formula; symmetry; functional; density of states within about 0.2 eV of the Fermi energy [states/eV per atom]
Hf2ZrAl6; P6/mmm; PBEsol+SOC; 0.468
AlB3N3Sb; Cm; r2SCAN; 0.095